SiGe (F-43m) with O on 3.12% of the Ge sites (7.3×10²⁰ cm⁻³) (ordered alloy, periodic array of neutral dopants, at the undoped r2SCAN lattice, site symmetry mm2, no spin-orbit coupling) was studied in TASK on r2SCAN geometries (remark: not checked against measurements), where its dopant-induced shift of the lowest CBM sublevel equals -0.030 eV, its CB-edge spectral weight in the lowest split level equals 77 %, its shift of the second-lowest split CBM level upon doping equals 0.096 eV and its spectral weight carried by the second-lowest level arising from the conduction-band-edge splitting equals 14 %.
the reaction Ni(EtCp)2* → Ni(EtCp)* + (EtCp)* on Al/Ni-terminated NiAl(110) precovered with 2.4 (EtCp) per nm² (1.64 nm² cell) was studied in RPBE//rev-vdW-DF2 (remark: the layer rearranges into a higher form than its reference, and a lower one may exist; the search may have missed a lower arrangement of the layer; DFT didn't follow the whole path; the saddle is mainly another motion than the bond's breaking; the reactant is unbound in this method, so this means little), where its Ea from the adsorbed reactant equals 3.98 eV.
Nitrogen at the carbon position adjacent to a carbon-on-silicon antisite in 4H-SiC (4H polytype, charge 0, spin 1/2, on the hexagonal site of C and the quasi-cubic site of Si, about Cs symmetry, nucleus: Si with 4 C at 1.88 to 1.94 Å, 3.05 Å from the atom with the most spin, mean of 2 alike) was studied in HSE, where its net spin within the atom's Voronoi cell equals 0.015 electrons, its s-projected spin magnetization within the atom's PAW sphere equals 0.002 electrons, its l = 1 component of the spin population in the atom's PAW sphere equals 0.005 electrons and its d-orbital spin population in the atom's PAW sphere equals 0.002 electrons.
An ordered monolayer of the phosphonic acid C10H6F17O3P (R-PO(OH)2 → RPO3H* + H*, R = 1H,1H,2H,2H-perfluorodecyl, H* on a surface anion) on unmodified AlN (10-10) surface was studied in optB88-vdW on rev-vdW-DF2 geometries (remark: not checked against measurements; a small difference, which magnifies errors; at one density or more, protons moved, so the layer isn't quite the equation's product), where its reaction energy ΔEr per molecule inserted into the monolayer (from 2.16 to 2.59 molecules/nm², negative if downhill) equals -6.8 eV and its reaction energy ΔEr per molecule inserted into the monolayer (from 2.59 to 3.24 molecules/nm², negative if downhill) equals -9.2 eV.
Tungsten at the indium position adjacent to nitrogen at the oxygen position in bixbyite In2O3 (C1 geometry, q = +2) was studied in PBEsol at r2SCAN's lattice, where its N–W bond length at the defect equals 1.811 Å.
gaseous Al(NMe2)3 (name: tris(dimethylamido)aluminium) was studied in binary-encounter-Bethe (BEB) theory on G0W0 levels//ωB97X-D3(BJ) (remark: not checked against measurements), where its Maxwellian electron-impact ionization rate coefficient at Te = 2 eV equals 1.1e-15 m³/s, its Maxwellian electron-impact ionization rate coefficient at Te = 3 eV equals 7.4e-15 m³/s, its Maxwellian electron-impact ionization rate coefficient at Te = 5 eV equals 4.3e-14 m³/s and its Maxwellian electron-impact ionization rate coefficient at Te = 10 eV equals 2.1e-13 m³/s.
Within binary-encounter-Bethe (BEB) theory on G0W0 levels//ωB97X-D3(BJ), gaseous Zr(OMe)4(OMe2) (name: (dimethyl ether)tetramethoxozirconium) (remark: not checked against measurements) is found to have a total electron-impact ionization cross section Q_ion(10 eV) of 0.129 Å², a total electron-impact ionization cross section Q_ion(12 eV) of 1.55 Å², a total electron-impact ionization cross section Q_ion(15 eV) of 4.29 Å², a total electron-impact ionization cross section Q_ion(20 eV) of 11.3 Å², a total electron-impact ionization cross section Q_ion(30 eV) of 21.5 Å² and a total electron-impact ionization cross section Q_ion(50 eV) of 30.6 Å².
A Si atom (bonded to 3 Cl and Si; one of 2 alike) of intact adsorbed Si2Cl6 on TiO2(101) (anatase, clean surface) (coverage = 0.86/nm2) was studied in r2SCAN ΔSCF on r2SCAN+rVV10 geometries (remark: its lab check passed, but had no case like this; at best metastable, as a reacted form is lower), where its BE(Si 2p3/2) relative to E_vac of the surface prior to adsorption (single-line experimental calibration) equals 108.78 eV.
Within binary-encounter-Bethe (BEB) theory on G0W0 levels//ωB97X-D3(BJ), gaseous InCl2(Me-amd) (name: dichloro(N,N'-dimethylacetamidinato)indium) (remark: not checked against measurements) is found to have a peak position of the electron-impact ionization cross section of 74 eV.
A surface As atom (bonded to 2 Ga and In, and to Cl of the adsorbate; 0.6 Å below the adsorbate-free surface's top heavy atom) beside reacted Cl2 (split into Cl (on In) and Cl (on As)) on clean In0.5Ga0.5As(110) slab (coverage = 0.69/nm2) was studied in PBEsol ΔSCF on r2SCAN+rVV10 geometries (remark: its lab check passed, but had no case like this; the alloy is an ordered stand-in; other products may be lower), where its XPS chemical shift of As 3d5/2 from the substrate component equals 1.08 eV.
Within optB86b-vdW on r2SCAN geometries, Sn on Ta's site in Ta2C in P-3m1 (rich limits set by the pure elements or spontaneous vacancies, ignoring other compounds) (remark: not checked against measurements) is found to have a solution energy of Sn under Ta-rich conditions, relative to bulk Sn of 3.31 eV and a solution energy of Sn under C-rich conditions, relative to bulk Sn of 2.32 eV.
Within LAK with a full core hole on r2SCAN geometries, an O atom (of a hydroxyl; neighbours Zn at 2.04 Å (which has 4 O), Zn at 2.22 Å (5 O), In at 2.52 Å (6 O); H at 0.970 Å; 0.97 Å from the defect) at interstitial H (charge +1; as a hydroxyl; nearest metals Zn at 2.4 Å, Ga at 2.6 Å, Zn at 2.6 Å, Zn at 2.7 Å and In at 2.8 Å) in amorphous In-Ga-Zn oxide (In:Ga:Zn = 5:1:6) (1 eV broadening, energy scale calibrated to ZnO's measured peak) (remark: not checked against measurements; a learned potential made the glass) is found to have a maximum cross-section σ_max of the 1st of 2 O K-edge absorption peaks of 1.43 Mb and a maximum cross-section σ_max of O K-edge absorption peak 2 of 2 of 0.58 Mb.